Calculated properties

Q: What does r2SCAN+rVV10 give for an antiparallel bilayer of CdI2-type ZnCl2 on GaS in AbbA AcB stacking (sites lettered from the bottom, anions in capitals, strained to a common lattice) (remark: not checked against measurements)?
A: The E_rel (reference stacking: AbbA BaC) is 54.36 meV per unit cell, the spacing of the atomic planes bounding the van der Waals gap is 3.737 Å and the electrostatic potential of the top vacuum region relative to the bottom one is 26.6 mV.

Q: What does DFT-LDA give for an antiparallel bilayer of CdCl2 on GaSe midway between AbbA BaC and AbbA CbA stacking (sites lettered from the bottom, anions in capitals, strained to a common lattice) (remark: not checked against measurements)?
A: The E_rel (reference stacking: AbbA BaC) is 12.68 meV per unit cell, the spacing of the atomic planes bounding the van der Waals gap is 3.131 Å and the electrostatic potential of the top vacuum region relative to the bottom one is 50.4 mV.

Task: estimate the DFT-LDA result for an antiparallel bilayer of MgBr2 on GaSe midway between AbbA BaC and AbbA CbA stacking (stacking sequence read from the bottom up, capital letters denote anions, lattice-matched by strain) (remark: not checked against measurements).
Answer: E_rel (reference stacking: AbbA BaC) 10.99 meV per unit cell, spacing of the atomic planes bounding the van der Waals gap 3.284 Å and electrostatic potential of the top vacuum region relative to the bottom one 112.0 mV